Within ωB97M-V/SMD//B3LYP-D4 with no outer waters, [Ru(C<sub>2</sub>H<sub>5</sub>O<sub>7</sub>P<sub>2</sub>)(H<sub>2</sub>O)<sub>4</sub>] dissolved in water (octahedral, doublet, ligand bound by 2 phosphoryl O, protonated at alcohol O and phosphoryl O; ligand, in any protonation state: 1-hydroxyethane-1,1-diphosphonate) is found to have a lowest Wiberg bond order from Ru to the ligand's phosphoryl O of 0.48, a highest Wiberg bond order from Ru to the ligand's phosphoryl O of 0.56, a lowest Wiberg bond order from Ru to water of 0.32 and a highest Wiberg bond order from Ru to water of 0.35.